Computed values

Compound, Space group, Method, Remark, Energy of mixing from Y2ZnIn and Lu2ZnIn in the P4/mmm structure [meV/atom]
InZnLuY, I4/mmm, rev-vdW-DF2, doubtful: it includes the strain energy of another functional's geometry, -1.753